Formula, Symmetry, Functional, Result
CuBe₃O₄, I4̄2m, r²SCAN+U, density ρ 4.07 g/cm³; formation energy with respect to competing phases 169 meV atom⁻¹
n = 2 Ruddlesden–Popper Sr₃Ti₂O₇(001) surface, -, r²SCAN, E_surf 0.73 J/m²
Ru₄C, R3̄m, r²SCAN, density ρ 11.45 g/cm³; formation energy with respect to competing phases 277 meV atom⁻¹; atomisation energy per atom 6.28 eV/atom; total DOS at the Fermi energy 0.94 per eV per atom
In2MoO6, Pbcn, r²SCAN+rVV10, shear modulus 58.7 GPa; modulus of elasticity 158 GPa
YAu2InSe5, P-1, r²SCAN+rVV10, net magnetic moment μ 0.00 μB per atom
Mn₂₃Si₆, Fm3̄m, r²SCAN, net magnetic moment μ 0.20 μB per atom
Ga₃CrTe₆, P3̄1m, r²SCAN+rVV10, E_f -0.39 eV/atom
SrAg₅Bi₃, P4/nmm, r²SCAN, V/N 24.9 Å³ per atom